Computed values

Calculations on TiNbMnRu [Cmm2] with DFT-PBEsol yield a density of states N(E) averaged over approximately E_F ± 0.4 eV of 0.400 states/eV per atom.
With DFT-PBEsol, we obtain for ordered Mg0.5Hg0.5S [R3m] (remark: doubtful) an ε_∞ (isotropic average) of 6.986, a lattice thermal conductivity at 300 K, averaged over x, y and z of 3.686 W/(m·K), a lattice thermal conductivity perpendicular to the c axis at 300 K of 4.505 W/(m·K), a c-axis component of the lattice thermal conductivity tensor at 300 K of 2.049 W/(m·K), a directionally averaged lattice thermal conductivity at 300 K without isotope scattering of 3.737 W/(m·K) and a long-wavelength index of refraction (isotropic average) of 2.643.
Calculations on TaAs [R3m] with DFT-PBEsol yield a bulk resistivity × MFP, basal plane of 16.50 10⁻¹⁶ Ω m² and a ρλ along the c-axis of 34.82 10⁻¹⁶ Ω m².
Calculations on TiAgInSn [Pmmm] with DFT-PBEsol yield a K_0 of 98 GPa.
With PBEsol0, we obtain for Ga2BN2P [Imm2] a calculated lowest direct bandgap of 3.009 eV.
With DFT (LDA), we obtain for NiGeO3 [R3c] (remark: not the ground state) a magnetic moment of 0.40 μ_B/atom.
With DFT (LDA), we obtain for TiZrVSe6 [R3] (on the lattice of TiZrSnSe6) a magnetic moment of 0.13 μ_B/atom.
Calculations on ordered Zr2Sn0.5Ge0.5 [Imma] with PET-OMat-S (machine-learned potential) yield a cell volume per atom of 21.7 Å³/atom.